Relaxed structures from a DFT study of interstitial H near the interface of Al2O3 on Ge(001)

They can include metastable forms and reference structures, such as a clean host or a free molecule. Learned potentials proposed many of the starting structures, and made any amorphous part.

A periodic cell (Al52Ge96H5O90, charge +1), relaxed in HSE06:
243
Lattice="11.3521 0 0 0 11.3521 0 0.9681 0.4424 29.8057" pbc="T T T"
O 8.53 8.749 0.083
Ge 5.003 10.561 0.418
Ge 2.057 1.966 0.516
Ge 4.383 4.24 0.47
Ge 7.452 1.431 0.651
Ge 10.592 4.886 0.72
Ge 1.065 6.559 0.789
Ge 7.465 7.457 0.809
Ge 9.875 9.719 0.849
Ge 3.345 0.321 1.878
Ge 5.969 2.948 1.9
Ge 0.306 3.052 1.912
Ge 3.079 5.773 1.924
Ge 5.839 8.805 1.974
Ge 8.845 5.865 2.087
Ge 0.232 8.485 2.057
Ge 8.753 0.075 2.151
Ge 1.763 10.122 3.193
Ge 10.254 1.575 3.344
Ge 4.47 7.267 3.324
Ge 1.759 4.35 3.439
Ge 7.332 4.421 3.353
Ge 4.644 1.59 3.478
Ge 7.339 10.015 3.532
Ge 10.185 7.245 3.608
Ge 0.3 0.099 4.71
Ge 8.794 2.992 4.768
Ge 5.939 5.868 4.773
Ge 3.07 8.683 4.755
Ge 6 0.154 4.905
Ge 3.218 3.012 4.853
Ge 0.313 5.767 4.863
Ge 8.773 8.658 4.967
Ge 1.504 1.767 6.036
Ge 10.178 4.412 6.24
Ge 1.703 7.245 6.24
Ge 4.568 10.015 6.208
Ge 7.434 1.577 6.274
Ge 4.58 4.452 6.276
Ge 7.349 7.21 6.302
Ge 10.247 10.108 6.267
H 2.315 0.856 7.156
Ge 8.841 0.162 7.7
Ge 6.003 3.003 7.67
Ge 11.567 3.033 7.694
Ge 3.138 5.847 7.675
Ge 8.795 5.809 7.688
Ge 0.28 8.639 7.668
Ge 5.959 8.646 7.697
Ge 3.384 11.23 7.948
Ge 10.245 1.556 9.133
Ge 1.722 4.405 9.094
Ge 7.424 4.379 9.117
Ge 4.548 7.237 9.114
Ge 10.217 7.221 9.124
Ge 7.403 10.073 9.106
Ge 4.643 1.588 9.177
Ge 1.682 9.984 9.16
Ge 3.092 2.938 10.53
Ge 6.002 5.822 10.479
Ge 8.796 8.643 10.545
Ge 11.688 11.5 10.52
Ge 8.82 2.961 10.552
Ge 11.66 5.809 10.552
Ge 3.119 8.601 10.554
Ge 6.057 11.506 10.592
Ge 4.572 4.393 11.832
Ge 4.525 10.076 11.894
Ge 10.239 10.112 11.895
Ge 1.701 1.518 12.028
Ge 10.266 4.343 11.965
Ge 1.7 7.246 12.014
Ge 7.361 7.21 11.972
Ge 7.47 1.565 12.056
Ge 5.942 3.04 13.322
Ge 3.186 5.76 13.28
Ge 8.841 5.777 13.337
Ge 5.88 8.662 13.322
Ge 11.632 8.767 13.368
Ge 3.154 11.426 13.41
Ge 8.98 11.512 13.442
Ge 11.56 2.858 13.472
Ge 7.371 10.089 14.608
Ge 4.658 1.493 14.739
Ge 1.807 4.301 14.657
Ge 10.197 7.309 14.699
Ge 7.455 4.329 14.785
Ge 4.479 7.203 14.769
Ge 1.652 10.151 14.932
Ge 10.135 1.631 15.175
Ge 11.777 5.886 15.844
Ge 6.464 0.493 15.983
Ge 6.268 6.061 16.006
Ge 8.557 8.573 16.045
Ge 3.109 2.781 16.12
Ge 2.779 8.352 16.169
Ge 7.913 2.49 16.391
Ge 0.58 0.44 16.575
O 7.468 7.242 16.67
O 1.51 7.056 16.825
H 11.049 5.207 17.017
O 1.772 1.902 17.09
O 6.372 3.14 17.374
O 9.098 9.5 17.386
H 5.963 11.523 17.38
O 3.599 9.121 17.462
O 3.582 3.542 17.649
O 5.789 5.846 17.726
O 8.7 2.334 18.051
O 11.714 10.982 18.073
O 6.477 9.147 18.202
Al 5.247 4.222 18.406
Al 1.837 3.147 18.581
Al 0.991 6.748 18.596
Al 6.598 7.35 18.561
Al 4.786 9.172 18.693
O 1.688 5.082 18.803
Al 7.043 2.397 18.979
O 11.406 3.057 18.977
Al 8.357 9.361 18.996
O 5.795 1.238 19.189
O 1.266 8.319 19.178
O 10.75 6.198 19.328
O 8.143 7.568 19.389
Al 11.698 9.771 19.38
Al 9.862 2.219 19.539
O 5.058 7.674 19.577
O 6.587 3.929 19.733
O 4.36 4.775 19.828
O 10.066 9.151 19.833
O 4.455 10.388 19.926
Al 11.193 4.572 20.032
O 7.712 10.643 20.052
O 2.488 3.006 20.226
Al 6.028 11.274 20.217
O 8.108 1.878 20.339
Al 2.703 4.919 20.333
Al 9.787 7.426 20.331
O 10.264 0.694 20.55
O 9.758 3.731 20.674
O 1.358 10.688 20.69
Al 5.613 4.419 21.139
O 2.946 6.569 21.081
Al 3.095 10.469 21.087
O 1.056 4.958 21.274
Al 4.519 7.488 21.265
Al 8.549 11.657 21.346
Al 11.619 0.433 21.647
Al 8.396 3.112 21.599
O 5.647 6.119 21.695
O 11.158 7.362 21.716
O 8.768 6.97 21.817
Al 2.72 2.382 21.872
Al 1.388 6.601 21.923
O 3.445 0.646 22.012
O 3.511 8.983 22.001
O 6.254 11.508 21.989
O 4.557 3.292 22.059
O 6.237 8.501 22.113
O 0.966 1.885 22.319
O 7.253 4.206 22.33
Al 7.066 6.97 22.282
O 8.808 1.667 22.564
O 8.494 10.333 22.673
Al 4.9 0.59 23.058
Al 10.031 7.093 23.053
Al 6.755 9.862 23.103
O 11.268 10.878 23.147
O 2.571 3.239 23.496
O 1.702 6.69 23.584
Al 4.292 3.448 23.806
Al 3.853 9.058 23.754
O 5.108 10.37 23.869
Al 0.891 2.683 24.041
O 7.382 6.428 23.951
Al 9.755 10.241 23.959
Al 7.104 4.574 24.091
O 10.373 5.778 24.231
O 9.999 8.449 24.172
O 4.823 1.818 24.308
Al 8.863 1.826 24.276
O 10.291 2.884 24.42
O 4.426 7.59 24.389
O 5.297 4.761 24.522
Al 1.043 10.901 24.549
O 7.368 2.75 24.556
O 2.586 10.012 24.632
Al 12.116 5.914 24.721
O 7.129 9.108 24.831
O 1.309 1.222 25.042
O 9.027 11.558 24.983
O 0.864 4.229 25.176
Al 9.927 4.386 25.383
Al 4.896 6.33 25.43
Al 7.63 7.458 25.365
O 11.216 10.056 25.576
O 8.15 4.696 25.662
Al 10.711 8.247 25.927
Al 5.169 1.461 26.047
O 12.015 6.977 26.135
O 6.573 11.723 26.169
Al 7.299 3.222 26.308
Al 6.409 9.969 26.256
O 9.035 7.628 26.399
Al 3.241 10.143 26.352
O 3.712 0.577 26.456
O 6.33 6.878 26.469
Al 2.107 1.432 26.731
O 2.75 3.087 26.664
O 3.763 5.871 26.716
Al 8.39 11.665 26.711
O 5.66 2.963 26.814
O 8.509 2.132 26.894
Al 0.901 3.829 26.949
O 10.443 4.043 27.042
O 2.758 8.506 26.957
O 4.873 9.606 26.964
O 1.685 10.967 27.216
Al 2.14 6.833 27.253
O 7.902 9.957 27.314
Al 11.254 10.565 27.415
O 11.928 2.156 27.477
Al 3.441 4.348 27.604
O 10.693 8.902 27.643
O 9.973 11.732 27.57
Al 10.131 2.264 27.746
O 1.763 5.085 27.86
Al 8.965 8.659 27.915
Al 6.38 6.827 28.272
Al 3.877 8.619 28.421
O 6.244 5.199 28.89
O 7.989 7.471 28.898
H 5.534 10.499 28.876
O 2.586 1.356 29.015
O 2.534 7.329 28.96
Al 2.127 11.035 28.976
O 5.232 7.784 29.072
H 10.971 5.032 29.159
O 11.765 10.782 29.289
O 9.588 2.592 29.411
O 3.947 3.773 29.371
O 3.286 9.919 29.454
O 7.273 0.759 29.678

A periodic cell (Al52Ge96H5O90, net moment 1 μB), relaxed in HSE06:
243
Lattice="11.3521 0 0 0 11.3521 0 0.9681 0.4424 29.8057" pbc="T T T"
O 8.523 8.743 0.07
Ge 4.989 10.566 0.427
Ge 2.041 1.97 0.517
Ge 4.37 4.251 0.477
Ge 7.418 1.438 0.643
Ge 10.586 4.903 0.727
Ge 1.055 6.582 0.793
Ge 7.454 7.46 0.816
Ge 9.859 9.725 0.853
Ge 3.331 0.327 1.886
Ge 5.947 2.952 1.91
Ge 0.293 3.062 1.914
Ge 3.066 5.794 1.92
Ge 5.836 8.816 1.987
Ge 8.724 0.085 2.134
Ge 8.834 5.87 2.097
Ge 0.218 8.5 2.072
Ge 1.745 10.143 3.215
Ge 10.226 1.577 3.326
Ge 4.461 7.275 3.332
Ge 1.759 4.365 3.428
Ge 7.318 4.424 3.36
Ge 4.618 1.6 3.496
Ge 7.336 10.023 3.542
Ge 10.174 7.25 3.619
Ge 0.281 0.148 4.701
Ge 8.785 2.994 4.768
Ge 5.928 5.868 4.782
Ge 3.068 8.697 4.768
Ge 5.983 0.153 4.913
Ge 3.166 3.015 4.854
Ge 0.307 5.766 4.862
Ge 8.766 8.661 4.98
Ge 1.489 1.759 6.07
Ge 10.174 4.409 6.243
Ge 1.698 7.247 6.242
Ge 4.582 10.002 6.234
Ge 7.426 1.577 6.276
Ge 4.562 4.438 6.266
Ge 7.349 7.197 6.315
Ge 10.255 10.12 6.256
H 2.385 0.825 7.082
Ge 8.843 0.163 7.698
Ge 5.991 2.997 7.676
Ge 11.56 3.04 7.678
Ge 3.138 5.846 7.674
Ge 8.802 5.807 7.681
Ge 5.967 8.641 7.696
Ge 0.288 8.655 7.671
Ge 3.44 11.188 7.979
Ge 10.249 1.565 9.127
Ge 1.717 4.401 9.086
Ge 7.427 4.375 9.111
Ge 4.546 7.243 9.112
Ge 10.225 7.224 9.118
Ge 7.4 10.076 9.105
Ge 4.655 1.558 9.185
Ge 1.714 9.98 9.161
Ge 3.099 2.928 10.517
Ge 6.002 5.82 10.47
Ge 11.665 5.81 10.548
Ge 8.802 8.644 10.539
Ge 0.347 11.497 10.501
Ge 6.072 0.16 10.602
Ge 8.82 2.957 10.552
Ge 3.113 8.591 10.563
Ge 4.578 4.384 11.824
Ge 4.529 10.073 11.884
Ge 10.254 10.111 11.886
Ge 1.702 1.517 12.019
Ge 10.269 4.343 11.958
Ge 1.71 7.23 12.024
Ge 7.363 7.208 11.963
Ge 7.487 1.556 12.07
Ge 5.953 3.038 13.319
Ge 3.193 5.742 13.283
Ge 8.842 5.776 13.332
Ge 5.885 8.661 13.316
Ge 11.639 8.761 13.364
Ge 3.159 11.426 13.403
Ge 9.004 11.504 13.445
Ge 11.562 2.855 13.469
Ge 7.381 10.087 14.602
Ge 4.664 1.493 14.733
Ge 1.812 4.29 14.663
Ge 10.199 7.308 14.695
Ge 7.462 4.327 14.787
Ge 4.486 7.196 14.763
Ge 1.659 10.149 14.927
Ge 10.149 1.615 15.175
Ge 11.782 5.885 15.837
Ge 6.474 0.495 15.973
Ge 6.273 6.058 16.006
Ge 8.562 8.572 16.044
Ge 3.116 2.774 16.123
Ge 2.79 8.35 16.161
Ge 7.939 2.48 16.379
Ge 0.592 0.431 16.578
O 7.465 7.246 16.681
O 1.514 7.057 16.825
H 11.055 5.212 17.017
O 1.786 1.89 17.105
O 6.382 3.138 17.378
O 9.102 9.494 17.391
H 5.975 11.504 17.364
O 3.601 9.113 17.468
O 3.587 3.539 17.655
O 5.792 5.842 17.729
O 8.709 2.33 18.054
O 11.72 10.976 18.081
O 6.482 9.151 18.212
Al 5.255 4.217 18.403
Al 1.846 3.139 18.579
Al 0.993 6.745 18.588
Al 6.605 7.348 18.553
Al 4.789 9.17 18.695
O 1.689 5.079 18.807
Al 7.05 2.397 18.973
O 11.414 3.052 18.98
Al 8.358 9.36 18.996
O 5.797 1.244 19.201
O 1.266 8.311 19.189
O 10.752 6.195 19.327
O 8.145 7.567 19.392
Al 11.702 9.766 19.382
Al 9.867 2.217 19.536
O 5.063 7.672 19.578
O 6.596 3.927 19.737
O 4.366 4.771 19.829
O 10.069 9.15 19.838
O 4.459 10.386 19.929
Al 11.201 4.569 20.028
O 7.718 10.643 20.056
O 2.493 3.005 20.229
Al 6.033 11.274 20.217
O 8.114 1.876 20.338
Al 2.709 4.917 20.331
Al 9.789 7.423 20.328
O 10.27 0.694 20.554
O 9.764 3.731 20.672
O 1.362 10.685 20.695
Al 5.618 4.418 21.138
O 2.952 6.566 21.083
Al 3.1 10.468 21.088
O 1.06 4.955 21.275
Al 4.523 7.487 21.264
Al 8.554 11.659 21.346
Al 11.625 0.432 21.649
Al 8.399 3.113 21.595
O 5.65 6.118 21.697
O 11.161 7.36 21.717
O 8.772 6.968 21.816
Al 2.725 2.382 21.875
Al 1.391 6.599 21.921
O 3.449 0.645 22.012
O 3.514 8.982 22.003
O 6.258 11.506 21.991
O 4.564 3.291 22.063
O 6.242 8.501 22.112
O 0.972 1.884 22.323
O 7.259 4.21 22.328
Al 7.069 6.97 22.28
O 8.809 1.669 22.565
O 8.499 10.333 22.673
Al 4.904 0.588 23.059
Al 10.032 7.093 23.052
Al 6.759 9.861 23.103
O 11.272 10.881 23.151
O 2.576 3.239 23.498
O 1.703 6.688 23.582
Al 4.297 3.446 23.809
Al 3.853 9.058 23.758
O 7.386 6.43 23.949
O 5.109 10.368 23.866
Al 0.895 2.684 24.045
Al 9.759 10.242 23.961
Al 7.104 4.577 24.088
O 10.373 5.777 24.227
O 9.999 8.448 24.171
O 4.824 1.815 24.309
Al 8.862 1.828 24.278
O 10.292 2.885 24.417
O 4.425 7.587 24.386
O 7.366 2.754 24.547
O 5.298 4.762 24.522
O 2.586 10.018 24.631
Al 1.043 10.907 24.557
Al 12.115 5.915 24.72
O 7.129 9.107 24.83
O 9.026 11.557 24.98
O 1.31 1.228 25.05
O 0.864 4.231 25.175
Al 9.926 4.386 25.379
Al 4.89 6.33 25.434
Al 7.629 7.456 25.368
O 11.21 10.059 25.575
O 8.149 4.697 25.657
Al 10.705 8.25 25.929
Al 5.17 1.457 26.051
O 12.008 6.98 26.129
O 6.574 11.719 26.164
Al 7.299 3.222 26.301
Al 6.41 9.966 26.258
O 9.033 7.628 26.402
Al 3.237 10.148 26.355
O 3.71 0.581 26.46
O 6.328 6.873 26.466
O 2.743 3.095 26.674
O 3.753 5.873 26.715
Al 8.389 11.662 26.709
Al 2.107 1.438 26.753
O 5.666 2.957 26.809
O 8.515 2.131 26.867
O 2.752 8.508 26.947
O 4.869 9.605 26.949
Al 0.893 3.833 26.951
O 10.437 4.048 27.037
O 1.68 10.97 27.215
Al 2.129 6.84 27.254
O 7.903 9.954 27.311
Al 11.25 10.566 27.423
O 11.918 2.162 27.481
Al 3.424 4.36 27.619
O 10.693 8.902 27.641
O 9.968 11.733 27.571
Al 10.122 2.267 27.747
O 1.748 5.095 27.857
Al 8.966 8.658 27.929
Al 6.377 6.823 28.273
Al 3.866 8.617 28.416
O 6.23 5.196 28.887
O 7.98 7.468 28.899
H 5.526 10.483 28.892
O 2.578 1.36 29.003
O 2.517 7.34 28.954
Al 2.12 11.038 28.98
O 5.223 7.783 29.055
H 10.963 5.06 29.165
O 11.759 10.78 29.288
O 9.551 2.601 29.396
O 3.932 3.782 29.369
O 3.282 9.922 29.439
O 7.241 0.773 29.652

A periodic cell (Al52Ge96H5O90, charge -1), relaxed in HSE06:
243
Lattice="11.3521 0 0 0 11.3521 0 0.9681 0.4424 29.8057" pbc="T T T"
O 8.525 8.745 0.058
Ge 5.015 10.57 0.444
Ge 2.044 1.963 0.506
Ge 4.388 4.235 0.476
Ge 7.465 1.432 0.683
Ge 10.596 4.884 0.762
Ge 1.073 6.551 0.815
Ge 7.468 7.448 0.816
Ge 9.871 9.712 0.858
Ge 3.337 0.325 1.884
Ge 0.297 3.027 1.932
Ge 5.985 2.97 1.913
Ge 3.073 5.741 1.958
Ge 5.844 8.8 1.98
Ge 8.833 5.854 2.112
Ge 0.227 8.479 2.074
Ge 8.803 0.092 2.173
Ge 1.75 10.127 3.214
Ge 4.466 7.261 3.329
Ge 10.254 1.608 3.425
Ge 7.374 4.384 3.406
Ge 4.627 1.625 3.471
Ge 1.754 4.312 3.47
Ge 7.364 10.013 3.513
Ge 10.181 7.232 3.627
Ge 5.932 0.096 4.832
Ge 0.366 0.162 4.751
Ge 5.951 5.867 4.755
Ge 3.052 8.663 4.758
Ge 8.625 2.798 4.909
Ge 3.167 2.96 4.912
Ge 0.281 5.722 4.885
Ge 8.775 8.664 4.98
Ge 10.147 4.304 6.199
Ge 4.553 4.479 6.244
Ge 1.671 7.228 6.237
Ge 4.489 10.036 6.206
Ge 10.292 10.113 6.24
Ge 1.729 1.532 6.289
Ge 7.343 7.208 6.307
Ge 7.052 1.218 6.657
Ge 3.153 0.116 7.682
H 6.133 0.3 7.673
Ge 0.27 2.985 7.652
Ge 5.916 3.085 7.724
Ge 8.826 5.784 7.655
Ge 3.12 5.855 7.668
Ge 0.284 8.65 7.672
Ge 5.936 8.677 7.67
Ge 8.919 11.463 7.742
Ge 4.544 1.572 9.117
Ge 10.271 1.582 9.134
Ge 1.7 4.403 9.086
Ge 7.418 4.416 9.11
Ge 10.204 7.225 9.11
Ge 4.541 7.259 9.092
Ge 1.711 10.07 9.077
Ge 7.401 10.065 9.106
Ge 6.012 0.174 10.534
Ge 3.06 2.934 10.526
Ge 8.801 2.967 10.532
Ge 5.986 5.844 10.474
Ge 11.648 5.82 10.533
Ge 8.773 8.623 10.547
Ge 3.101 8.654 10.496
Ge 11.685 11.497 10.509
Ge 4.551 4.397 11.81
Ge 10.248 4.35 11.947
Ge 4.516 10.091 11.87
Ge 10.227 10.109 11.875
Ge 1.673 1.528 12.03
Ge 7.434 1.566 12.019
Ge 7.346 7.207 11.982
Ge 1.697 7.279 11.968
Ge 3.172 5.781 13.25
Ge 5.933 3.055 13.303
Ge 8.827 5.771 13.336
Ge 5.865 8.675 13.307
Ge 11.625 8.775 13.352
Ge 3.145 11.441 13.393
Ge 8.954 11.513 13.409
Ge 11.535 2.869 13.47
Ge 1.795 4.318 14.638
Ge 7.353 10.099 14.6
Ge 4.65 1.507 14.722
Ge 10.188 7.315 14.683
Ge 7.451 4.319 14.787
Ge 4.473 7.207 14.753
Ge 1.654 10.156 14.917
Ge 10.122 1.611 15.155
Ge 11.77 5.9 15.831
Ge 6.452 0.509 15.972
Ge 6.26 6.06 15.994
Ge 8.55 8.581 16.029
Ge 3.1 2.796 16.102
Ge 2.786 8.362 16.158
Ge 7.946 2.47 16.37
Ge 0.579 0.433 16.561
O 7.452 7.253 16.673
O 1.506 7.068 16.824
H 11.05 5.223 17.014
O 1.767 1.907 17.084
O 6.375 3.14 17.384
O 9.098 9.493 17.382
H 5.939 11.505 17.355
O 3.594 9.116 17.474
O 3.576 3.545 17.645
O 5.785 5.847 17.723
O 8.708 2.335 18.055
O 11.717 10.985 18.075
O 6.483 9.157 18.211
Al 5.255 4.219 18.396
Al 6.606 7.35 18.539
Al 1.846 3.143 18.568
Al 0.989 6.752 18.581
Al 4.79 9.173 18.692
O 1.686 5.086 18.806
Al 7.05 2.406 18.97
O 11.415 3.056 18.979
Al 8.355 9.363 18.988
O 5.794 1.259 19.216
O 1.261 8.315 19.192
O 10.751 6.199 19.325
O 8.145 7.57 19.386
Al 11.701 9.774 19.374
Al 9.867 2.221 19.533
O 5.066 7.675 19.575
O 6.604 3.94 19.737
O 4.367 4.77 19.825
O 10.068 9.155 19.831
O 4.464 10.389 19.929
Al 11.204 4.573 20.024
O 7.721 10.648 20.051
O 2.493 3.007 20.223
Al 6.037 11.28 20.215
O 8.116 1.88 20.338
Al 2.709 4.92 20.325
Al 9.79 7.428 20.323
O 10.273 0.698 20.554
O 9.768 3.735 20.672
O 1.366 10.69 20.69
Al 5.622 4.421 21.134
O 2.955 6.568 21.079
Al 3.104 10.47 21.087
O 1.062 4.958 21.272
Al 4.527 7.489 21.261
Al 8.556 11.662 21.346
Al 11.63 0.436 21.649
Al 8.402 3.116 21.594
O 5.653 6.121 21.695
O 11.164 7.364 21.712
O 8.776 6.97 21.811
Al 2.732 2.386 21.87
Al 1.393 6.603 21.916
O 3.456 0.648 22.008
O 3.517 8.984 22.002
O 6.269 11.51 21.989
O 4.569 3.293 22.06
O 6.25 8.503 22.108
O 0.98 1.887 22.322
O 7.264 4.215 22.327
Al 7.074 6.97 22.278
O 8.813 1.672 22.565
O 8.508 10.334 22.67
Al 10.037 7.094 23.049
Al 4.912 0.589 23.055
Al 6.768 9.861 23.103
O 11.284 10.885 23.151
O 2.585 3.241 23.494
O 1.706 6.691 23.577
Al 4.305 3.447 23.808
Al 3.859 9.059 23.759
O 7.396 6.432 23.945
O 5.115 10.367 23.856
Al 0.907 2.684 24.049
Al 9.771 10.242 23.961
Al 7.111 4.58 24.088
O 10.381 5.777 24.222
O 10.007 8.449 24.165
O 4.833 1.815 24.305
Al 8.871 1.83 24.28
O 10.301 2.886 24.411
O 4.43 7.583 24.377
O 7.374 2.757 24.543
O 5.305 4.764 24.519
O 2.593 10.015 24.634
Al 1.052 10.911 24.564
Al 12.124 5.919 24.72
O 7.137 9.107 24.826
O 9.034 11.557 24.975
O 1.323 1.231 25.054
O 0.872 4.233 25.171
Al 9.935 4.386 25.376
Al 4.896 6.332 25.436
Al 7.638 7.458 25.367
O 11.214 10.06 25.571
O 8.158 4.698 25.652
Al 10.712 8.251 25.929
Al 5.18 1.453 26.049
O 12.017 6.982 26.127
O 6.586 11.717 26.159
Al 7.311 3.222 26.299
Al 6.421 9.964 26.261
O 9.042 7.632 26.398
Al 3.244 10.145 26.362
O 3.72 0.58 26.457
O 6.336 6.873 26.46
O 2.753 3.101 26.671
O 3.758 5.874 26.713
Al 8.402 11.66 26.708
Al 2.123 1.441 26.775
O 5.679 2.952 26.802
O 8.53 2.13 26.855
Al 0.9 3.835 26.949
O 4.876 9.597 26.929
O 10.444 4.05 27.031
O 2.754 8.506 26.958
O 1.688 10.967 27.21
Al 2.134 6.839 27.267
O 7.917 9.952 27.305
Al 11.261 10.563 27.43
O 11.924 2.165 27.477
Al 3.431 4.363 27.626
O 10.705 8.899 27.637
O 9.981 11.731 27.564
Al 10.131 2.267 27.752
O 1.752 5.097 27.852
Al 8.978 8.659 27.94
Al 6.389 6.822 28.272
Al 3.87 8.608 28.428
O 6.223 5.195 28.871
O 7.994 7.458 28.889
H 5.55 10.508 28.9
O 2.586 1.36 28.971
O 2.539 7.324 28.97
O 5.243 7.794 29.045
Al 2.127 11.037 28.982
H 10.994 5.054 29.189
O 11.768 10.772 29.284
O 9.566 2.594 29.395
O 3.945 3.776 29.354
O 3.295 9.925 29.43
O 7.298 0.752 29.691
